DD-RSH-CAM predicts that Ba substituting for Rb (Ba_{Rb}) in rubidium lanthanum thallium bromide (RbLaTl2Br6) (R3, no. 146) (1-in-4 replacement) has a calculated widest gap in the density of states around EF of 4.985 eV, a calculated E_LUMO − E_HOMO of 0.920 eV, a total magnetic moment per cell of 1 Bohr magnetons and a maximum atom-resolved spin moment of 0.050 Bohr magnetons.
When undoped Li2CoSnS4 (monoclinic, Pc) is measured, the band gap is 2.42 eV. HSE12s predicts that Ni substituting for Li (Ni_{Li}) (site 2 of 2) in wurtz-kesterite Li2CoSnS4 (1-in-8 replacement) has a calculated widest gap in the density of states around EF of 2.136 eV, a calculated E_LUMO − E_HOMO of 2.136 eV, a total magnetic moment per cell of 13 Bohr magnetons and a maximum atom-resolved spin moment of 2.703 Bohr magnetons.
GGA-PBEsol gives Cl substituting for O in Ba2ScBiO6 (R-3) (1 in 18) (remark: doubtful) a calculated widest gap in the density of states around EF of 1.841 eV.
optB88-vdW gives P substituting for S (P_{S}) (site 4 of 6) in ScSb3S6 (P21/m, no. 11) (1-in-24 replacement) a calculated widest gap in the density of states around EF of 0.572 eV and a calculated E_LUMO − E_HOMO of 0.000 eV.
DD-PBE0 predicts that N2H3I3 (P21/m) has a calculated widest gap in the density of states around EF of 1.633 eV and a calculated E_LUMO − E_HOMO of 1.633 eV.
HSE predicts that Cd substituting for Tl in TlGeVCl6 (P312) (25% Cd) (remark: doubtful: the cells may differ in a second way, such as a distortion that only some of them made, so their differences needn't come from the stated change) has a calculated widest gap in the density of states around EF of 1.298 eV.
HSE gives calcium magnesium zinc oxide (CaMg6ZnO8) (P4/mmm, no. 123) a calculated widest gap in the density of states around EF of 4.509 eV and a calculated E_LUMO − E_HOMO of 4.509 eV.
HSE predicts that a neutral Zn vacancy defect (v_{Zn}) (site 1 of 2) in magnesium cadmium zinc oxide (MgCdZn2O4) (I-4, no. 82) (32-site supercell) has a calculated widest gap in the density of states around EF of 1.690 eV, a calculated E_LUMO − E_HOMO of 1.690 eV, a total magnetic moment per cell of 2 Bohr magnetons and a maximum atom-resolved spin moment of 0.473 Bohr magnetons.